Simulation summary

r2SCAN+rVV10 gives the reaction Ge2H6(g) → GeH3* + GeH3* (dissociative adsorption; the two halves go to facing atoms of two dimer rows) at whichever two nearby dimer atoms give the lowest path (bare Si and bare Si) on clean Si(001)-(2×1) under +3.0% biaxial strain (cell cross-section 2.51 nm² parallel to the surface) (remark: not checked against measurements) an adsorption energy prior to reaction, negative for binding of -0.71 eV and a reaction energy relative to the separated reactants, product at the best site found of -2.67 eV. HSE06-D3(BJ)//r2SCAN+rVV10 with a ωB97M-V cluster correction predicts that the etch step (*O)2SiF2 + HBr(g) → (*O)SiBrF2 + *OH (HBr breaking the Si-O back bond; once the site has reacted with 1 HF) on amorphous SiO2 with a surface OH density of 4.1 nm⁻² (at the Si atom initially bonded to two F (1.57, 1.58 Å) and two O (1.60, 1.61 Å), 1.61 Å bond cleaved, 1.45 nm² surface cell) (remark: not checked against measurements; one patch of a glass that a learned potential made; one site of one small amorphous model; the surface is metastable, as it has a lower form) has a pre-reaction adsorption energy (negative = favorable) of -0.45 eV and a reaction energy from separated reactants to product of 0.08 eV.